{"formula": "gas-phase dissociative ionization e⁻ + BH(OMe) → BH⁺ + OCH3 + 2 e⁻", "xc": "r2SCAN-D4//ωB97X-D3(BJ)", "remark": "not checked against measurements", "thermochemical threshold E_th(0 K) [eV]": 14.74}
{"formula": "amorphous Si3N4 with 4.3 NH2 and 4.3 NH per nm²", "case": "bis(acetylacetonato)dioxomolybdenum adsorbed on a full inhibitor layer of acetylacetone (enol) (bound by Hacac + NH2* → C5H7O2* + NH3; 3.4 per nm²), 1.16 nm² cell", "xc": "transition-state theory on rev-vdW-DF2//r2SCAN+rVV10", "remark": "not checked against measurements; crowded by its periodic images; one patch of a glass that a learned potential made; the slab has a lower form; with estimated vibrations", "Arrhenius desorption activation energy of the intact molecule at 250 °C [eV]": 0.85, "log10 of the rate coefficient for molecular desorption in s⁻¹ at 150 °C": 8.5, "log10 of the rate coefficient for molecular desorption in s⁻¹ at 250 °C": 10.4, "log10 of the rate coefficient for molecular desorption in s⁻¹ at 350 °C": 11.7}
{"formula": "AlMe3 adsorbed on bare amorphous InGaZnO4", "case": "0.86 intact molecules per nm²", "xc": "r2SCAN+rVV10", "remark": "not checked against measurements; one small patch, and a learned potential made the glass; counts from the monomer, though the vapour can be largely dimers; at best metastable, as a reacted form is lower in r2SCAN+rVV10", "E_ad (negative values indicate attraction to the surface) [eV]": -2.50}
{"formula": "the reaction Ni(iPr-amd)* → Ni(CH3CH(CH2)NC(CH3)NCH(CH3)CH3)* + H* on Al/Ni-terminated NiAl(110)", "case": "iPr-amd: N,N'-diisopropylacetamidinate", "xc": "optB88-vdW//rev-vdW-DF2", "remark": "the same calculation in rev-vdW-DF2 missed its lab check; the barrier may be too low, as DFT didn't follow the whole path", "E_a from the adsorbed reactant [eV]": 0.84}